| crystal | symmetry | case | functional | remark | result |
|---|---|---|---|---|---|
| otherwise clean silicon (001) surface with (2×1) terraces separated by rebonded SB steps | - | reaction H* + H* → H2(g) (recombinative desorption) at the two atoms of the upper terrace's last dimer (Si-H and Ge-H), 4.73 nm² surface cell | r2SCAN+rVV10 | not checked against measurements; a structure isn't fully relaxed; includes a rearrangement after desorption; other bonds change too; the steps were kept buckled, though a level form with spins is lower in some methods | desorption energy of the gaseous product -0.15 eV |
| gas-phase DEA reaction CF3SO3H + e⁻ → CF2SO2OH + F⁻ | - | parent molecule: trifluoromethanesulfonic acid | ωB97M-V//ωB97X-D3(BJ) | not checked against measurements | thermochemical threshold energy at 0 K 1.92 eV |
| borophosphosilicate glass with three B and two P to 14 Si (modelled as Si28B6P4O75) | - | one NH3 molecule, at one cell's lowest site, centred 2.04 Å from the nearest atom of the undisturbed glass, closest contact N to B 1.61 Å | r2SCAN on r2SCAN+rVV10 geometries | not checked against measurements; the glass is a bond-switching model | solution energy (from the free gas, negative if bound) -1.23 eV |
| Mg3Ni2Ga | Fd-3m | r2SCAN structure | r2SCAN+SOC | - | product ρλ of resistivity and mean free path (constant mean free path) 15.1 ×10⁻¹⁶ Ω m² |
| an isolated pair of neutral He and Rb atoms | - | lowest electronic state found, relative to the separate atoms | scalar-relativistic PBE0 | not checked against measurements | interaction energy (0.3 Å apart) 657.2 eV; interaction energy (0.35 Å apart) 474.9 eV; interaction energy (0.4 Å apart) 353.9 eV; interaction energy (0.45 Å apart) 267.5 eV; interaction energy (0.5 Å apart) 203.8 eV; interaction energy (0.6 Å apart) 121.9 eV |
| c-BN | - | Zr-for-B substitution (Zr_B) | r2SCAN with HSE06 band edges | not converged with the cell's size; this method missed its lab check on levels | zero phonon line (hole capture at charge 0) 4.87 eV; relaxation energy (hole capture at charge 0) 0.55 eV; mean phonon energy (hole capture at charge 0) 108 meV; lower bound on the Huang Rhys factor (hole capture at charge 0) 5.1; classical barrier to nonradiative capture (hole capture at charge 0) 8.46 eV; emission width at 300 K (hole capture at charge 0) 0.58 eV |
| N_O in a-InGaZnO4 | - | O site, original bond lengths 1.92 Å (Ga) and 1.94, 1.99, 2.06 Å (Zn) | HISS | a learned potential made the glass; not checked against measurements, and a related check on crystals missed; a single hole may be bound too weakly; one site in one model | effective correlation energy U -0.47 eV |
| Li2MgPb | Fm-3m | r2SCAN structure | LAK | - | ballistic conductance per area (across the (001) plane) 0.397 ×10¹⁵ S/m²; ballistic conductance per area (across the (110) plane) 0.424 ×10¹⁵ S/m²; ballistic conductance per area (across the (111) plane) 0.432 ×10¹⁵ S/m² |
| gaseous GeMe3I⁻ | - | doublet, in loosely held pieces, anion of: iodotrimethylgermane | ωB97X-D3(BJ) | - | shortest Ge-C distance 1.960 Å; Ge-I distance 4.301 Å |
| gas-phase ion-pair formation e⁻ + CuCl(NMe3) → CuCl⁻ + NMe3⁺ + e⁻ | - | - | PBE0-D3(BJ)//ωB97X-D3(BJ) | not checked against measurements | thermochemical threshold energy at 0 K 8.02 eV |
| β-Si3N4 | - | O-for-N substitution adjacent to a Si-site vacancy (O_N–V_Si), energetically preferred configuration in each charge state | DD-r2SCAN | not checked against measurements | lowest principal value of the elastic dipole (positive if it expands the crystal) (charge -3, Fermi level at the valence band top) -0.5 eV; middle principal value of the elastic dipole (positive if it expands the crystal) (charge -3, Fermi level at the valence band top) 9.7 eV; highest principal value of the elastic dipole (positive if it expands the crystal) (charge -3, Fermi level at the valence band top) 11.8 eV |
| complexation equilibrium [Mn(H2O)6]²⁺ + HPO4²⁻ ⇌ [Mn(HPO4)(H2O)5] + H2O in water | - | ligand, in any protonation state: phosphate | r2SCAN-D4/SMD//B3LYP-D4 with 12 explicit outer waters | the same calculation in ωB97M-V/SMD missed its lab check; the method's mean absolute error on like measurements is 1.9 log units | log10 of the binding constant at 25 °C 3.7 |
| single gas-phase pair of neutral Ne and Xe atoms | - | lowest-energy state found, with respect to the isolated atoms | scalar-relativistic ωB97M-V | the same calculation in r2SCAN missed its lab check on noble gases' repulsion below 80 eV | interaction energy (1.8 Å apart) 6.324 eV; interaction energy (2 Å apart) 3.318 eV; interaction energy (2.2 Å apart) 1.684 eV; interaction energy (2.4 Å apart) 0.825 eV; interaction energy (2.6 Å apart) 0.388 eV; interaction energy (2.8 Å apart) 0.171 eV |
| amorphous In-Ga-Zn oxide (In:Ga:Zn = 2:1:3) | - | Zn atom (bonded to 5 O; to 6 O without the defect; 2.48 Å from the defect) at interstitial H (charge +1; as a hydroxyl; nearest metals Zn at 2.5 Å, In at 2.7 Å, In at 2.7 Å, In at 2.7 Å and Zn at 2.9 Å) | DFT (r2SCAN) | not checked against measurements; a learned potential made the glass; includes a lasting rearrangement of the glass; without the cell's charged background, about 0.2 eV higher per unit of positive charge; with the core hole its sign may differ | initial-state Zn 1s binding-energy shift (relative to its element's mean in the defect-free film) -0.34 eV; initial-state Zn 1s binding-energy shift (relative to the same atom without the defect) 0.13 eV |
| HfO2/SiO2 on Si(001) | - | mean line of the regular Si atoms inside the amorphous SiO2 on the channel's lower face in a stack | HSE06 ΔSCF | one small model of the interface; the frozen core made Si's shifts 12% too large in test molecules; includes this model's interface dipole | core-level Si 2p binding-energy shift (relative to the mean line inside the Si) 3.92 eV |
| the gas-phase dissociative electron attachment e⁻ + 1-C6H12 → CH3CH2CHCH2CHCH2 + H⁻ | - | parent molecule: 1-hexene | ωB97M-V//ωB97X-D3(BJ) | not checked against measurements | thermochemical threshold energy at 0 K 3.44 eV |